Calculated properties

The (110) surface of ZrTi4Fe5 (space group P4/mmm) (8.4 Å film) was studied in DFT (r2SCAN) (remark: doubtful: the cells may be in different spin or electronic states, so their differences needn't come from the stated change), where its work function φ equals 4.44 eV.